We ran ωB97X-D3(BJ) on the vapor-phase conversion of In(C2H5)(CH3)2 and Zn(C2H5)2 into In(C2H5)2(CH3) and Zn(C2H5)(CH3) by exchange of ligands and found that its In-C distance (new bond in the first product) is 2.16 Å, its In-C Mayer bond order (new bond in the first product) is 0.98, its Hirshfeld charge on the In in the first product is 0.58 e, its Zn-C distance (new bond in the second product) is 1.94 Å, its Zn-C Mayer bond order (new bond in the second product) is 1.01 and its Hirshfeld charge on the Zn in the second product is 0.48 e.